Computed values

We ran DFT-PBE on Hf3TaNb2C6 (space group P-3m1) (+1.2% biaxial strain in the (11-20) plane) and found that its εzz (z normal to the (11-20) plane) is -0.598 %.
We ran DFT-PBE on GeSiO4 (space group Cmmm) ([010] axis strained uniaxially by +1%) (remark: without LO-TO splitting) and found that its top zone-centre optical mode is 835 cm⁻¹.